Crystal	Symmetry	Case	Theory	Remark	Result
rhombohedral H<sub>3</sub>SBr	R3m	neutral vacant hydrogen site, 35-atom supercell	DSH	-	calculated widest gap in the density of states around E<sub>F</sub> 3.563 eV; calculated ε(lowest unoccupied) − ε(highest occupied) 3.108 eV; total spin magnetic moment of the cell 1 μ_B; maximum spin magnetic moment on a single atom 0.322 μ_B
tetragonal Ti<sub>3</sub>PdNi<sub>2</sub> (101)	P4/mmm	10.8 Å thick	r2SCAN+rVV10	-	electronic DOS in a window of about ±0.2 eV centered on the Fermi energy 1.040 states/eV per atom
tetragonal MgTi (101)	P4/nmm	16.4 Å thick	EAM (force field)	-	surface energy σ 0.90 J m-2
hexagonal Hf<sub>2</sub>Fe<sub>3</sub>Al	P6<sub>3</sub>/mmc	substitutional scandium impurity at the hafnium site, substituted fraction x = 1/12	PBEsol	-	a 4.951 Å; unit-cell edge length c 7.947 Å; average distance from the impurity site to the 16 nearest atoms 2.916 Å; change in cell volume per atom -0.041 %
Sc2IrCrO8	Cmmm	neutral Ir-on-Sc antisite, 24-atom cell	r2SCAN	-	electronic DOS in a window of about ±0.4 eV centered on the Fermi energy 0.325 states/eV per atom; degree of spin polarisation around E<sub>F</sub> 41.46 %; total spin magnetic moment of the cell 3.991 μ_B; maximum spin magnetic moment on a single atom 1.881 μ_B
BaSrCa2Zr2Ti2O12	R3m	-	r2SCAN	-	CBM effective mass 1.04 m_0
orthorhombic BaMgGe	Pnma	-	HSE06	-	E<sub>form</sub> -0.56 eV per atom
tetragonal Mg<sub>5</sub>Zn<sub>4</sub> (100)	I4/mmm	17.5 Å thick	LDA	doubtful: it includes the strain energy of another functional's geometry	surface energy σ 0.79 J m-2
orthorhombic ZrCoSi (001)	Pnma	7.0 Å thick	r2SCAN	-	electronic DOS in a window of about ±0.2 eV centered on the Fermi energy 0.929 states/eV per atom
orthorhombic Mn<sub>4</sub>Ga<sub>4</sub>AlIn<sub>3</sub>	Imm2	-	PBEsol	not the ground state	bulk modulus 89 GPa
tetragonal HfZrCoSi<sub>2</sub>	I-4m2	-	PBEsol	-	E<sub>form</sub> -0.53 eV per atom
orthorhombic ordered Sr<sub>0.375</sub>Ca<sub>0.625</sub>	Cmmm	substitutional yttrium impurity at the strontium site (next to 10 Ca and 2 Sr), doped with 8.33% yttrium	HSE06	-	electronic DOS in a window of about ±0.4 eV centered on the Fermi energy 0.957 states/eV per atom
trigonal Cd<sub>5</sub>HgS<sub>3</sub>Se<sub>3</sub>	P3m1	-	TPSS	-	calculated widest gap in the density of states around E<sub>F</sub> 0.542 eV; calculated ε(lowest unoccupied) − ε(highest occupied) 0.542 eV
trigonal Sr<sub>9</sub>In<sub>3</sub>O<sub>2</sub>	P-3m1	substitutional calcium impurity at the strontium site (12-fold site), substituted fraction x = 1/18	OFR2	-	electronic DOS in a window of about ±0.4 eV centered on the Fermi energy 0.755 states/eV per atom
tetragonal Mn<sub>3</sub>Co<sub>5</sub>Ni<sub>2</sub> (110)	P4/mmm	3.4 Å thick	LDA	not the ground state	electronic DOS in a window of about ±0.2 eV centered on the Fermi energy 1.293 states/eV per atom; degree of spin polarisation around E<sub>F</sub> -44.78 %; maximum spin magnetic moment on a single atom 3.669 μ_B
monoclinic Hg<sub>3</sub>Te<sub>2</sub>S	C2	-	PET-OMAD-S+D3(BJ) (machine-learned potential)	-	transverse sound velocity v<sub>t</sub> of the polycrystalline aggregate 1.303 km/s; θ<sub>D</sub>^el 146.8 K
Li5ReO6	C2/m	Pb substituting for Li (site 1 of 3), 1 in 20	mBEEF	-	total spin magnetic moment of the cell 1 μ_B; maximum spin magnetic moment on a single atom 0.367 μ_B
tetragonal ScPtIn<sub>2</sub>	I4/mmm	-	PBEsol	-	lowest optical phonon frequency at Γ (imaginary shown as negative) 38.37 cm-1
orthorhombic Ag<sub>3</sub>PS<sub>4</sub>	Pmn2<sub>1</sub>	substitutional antimony impurity at the phosphorus site, substituted fraction x = 1/4	r2SCAN	-	ΔE<sub>sub</sub> 0.79 eV
SnGeTe2	Fdd2	(100) surface, 19.4 Å film	r2SCAN	-	CBM depth below vacuum 4.20 eV
trigonal SnPt<sub>3</sub>Se<sub>8</sub>	P-3m1	substitutional arsenic impurity at the selenium site (site 1 of 4), substituted fraction x = 1/32	r2SCAN+SOC	-	electronic DOS in a window of about ±0.4 eV centered on the Fermi energy 0.144 states/eV per atom
trigonal Cs<sub>2</sub>Y<sub>2</sub>S<sub>3</sub>Te (11-20)	P3m1	10.3 Å thick	vdW-DF2	-	ionization potential 3.91 eV
V3AlN	Cmcm	-	r2SCAN	-	E<sub>form</sub> -0.73 eV per atom
monoclinic ordered Sc<sub>0.625</sub>In<sub>0.375</sub>N	P2/m	neutral vacant nitrogen site (site 2 of 4), 32-atom simulation cell, with respect to the elemental phases	HSE06	doubtful: it includes the strain energy of another functional's geometry	ΔE<sub>f</sub> 2.99 eV